Computed values

Calculations on an isolated neutral Na–Te atom pair (lowest electronic state found, spin-unrestricted) with scalar-relativistic CCSD(T) (remark: unlike r2SCAN's) yield a net number of unpaired spins (0.3 Å apart) of 1.
With scalar-relativistic MP2, we obtain for an isolated pair of neutral Tc and Te atoms (lowest electronic state found, spin-unrestricted) (remark: unlike r2SCAN's) a net number of unpaired spins (1.2 Å apart) of 1 and a net number of unpaired spins (1.8 Å apart) of 1.